{"formula": "β-Si3N4(0001) with 6.0 Cl and 6.0 NH per nm²", "case": "band of the antisymmetric Si-N stretch of NH bonded to two Si (mixed with the bend of NH bonded to two Si; 9 modes per cell), supercell cross-section 1.5 nm²", "xc": "r2SCAN+rVV10", "remark": "such values missed their lab check in r2SCAN+rVV10", "harmonic vibrational frequency (intensity-weighted average) [cm^-1]": 967}
{"formula": "hydroxylated α-cristobalite SiO2(101) (single silanols, 4.9 OH/nm²)", "case": "band of the Si-O stretch of OH bonded to Si (mixed with the bend of OH bonded to Si; motion of the slab's own bonds; the highest in wavenumber of 3 such; one mode per cell) at the reacting site after the step O-HfBr3* + H → O-HfBr2* + HBr (earlier: HfBr4 binds at O-H and loses Br as HBr), supercell cross-section 1.6 nm²", "xc": "r2SCAN+rVV10", "remark": "such values missed their lab check in r2SCAN+rVV10; the product may have lower forms", "ω_harm [cm^-1]": 976}